cubic Rh-Pd-In compound RhPdIn<sub>2</sub> (Fm-3m) by r²SCAN+rVV10 => formation energy -0.53 eV/atom
orthorhombic NaPrSnSe<sub>3</sub> (sodium praseodymium tin selenide) (Imm2) by r²SCAN+rVV10 => formation energy -1.43 eV/atom
tetragonal Y-Au-Be compound YAu<sub>2</sub>Be<sub>2</sub> (P4/nmm) by PBEsol => formation energy -0.51 eV/atom
rhombohedral TlLa<sub>2</sub>I<sub>2</sub> (thallium lanthanum iodide) (R-3m) by r²SCAN => formation energy -1.21 eV/atom
Dy3PbB (Pm-3m) by r²SCAN => formation energy -0.55 eV/atom
tetragonal TiSnO<sub>3</sub> (titanium tin oxide) (I4) by r²SCAN => formation energy -2.51 eV/atom
trigonal Cu<sub>5</sub>S<sub>2</sub>Cl<sub>3</sub> (P3m1) by r²SCAN => formation energy -0.49 eV/atom
Nb3Cu (Pm-3n) by r²SCAN => formation energy 0.07 eV/atom